Computed values

crystal  case  functional  remark  reflected Ar kinetic energy [eV]  percentage of initial kinetic energy retained by the reflected argon [%]
graphite(0001) surface  one impact of a neutral 5 eV Ar atom, incident at 60° from the normal, on a line that passes 1.74 Å from C at the top and 1.03 Å from C at the top, slab at 0 K  r2SCAN molecular dynamics  not checked against measurements; the total energy wasn't well conserved; the error in the total energy is over a tenth of the energy lost; one trajectory, not a mean  3.79  75.8